HfSSe, nanosheet by rev-vdW-DF2 -> electron affinity 5.16 eV